tetragonal gold phosphide AuP (space group I4/mmm, tetragonal); HSE; theoretical band gap: 0.61 eV
rhombohedral PdBrCl (space group R-3, rhombohedral); G0W0 with spin-orbit coupling; theoretical band gap: 1.85 eV
orthorhombic titanium silver nitride Ti3AgN (space group Cmcm, orthorhombic); r²SCAN; theoretical band gap: 0.00 eV
orthorhombic cesium platinum selenide Cs2Pt3Se4 (space group Fmmm, orthorhombic); HSEsol; volume: 28.9 Å³/atom
RbHg2 (space group I41/amd); r²SCAN; density: 7.23 g/cm³; energy above competing phases: 31 meV/atom; cohesive energy: 0.82 eV/atom; states at Fermi level: 0.51 per eV per atom; vs experiment: RbHg2 (KHg2 type, Imma): density = 8.06 g/cm³
monoclinic manganese hafnium tantalum oxide Mn2Hf2Ta3O13 (space group C2/m, monoclinic); GGA-PBE; net magnetic moment: 0.00 μB/atom
YBiTeSe2 (space group R3m); r2SCAN+rVV10; net magnetic moment: 0.00 μB/atom
WC-type VN; GGA-PBE; shear modulus: 260 GPa; Young's modulus: 618 GPa; vs experiment: VN (NaCl type, Fm-3m): shear modulus = 142 GPa; VN (cubic, Fm-3m): Young's modulus = 380 GPa (298 K)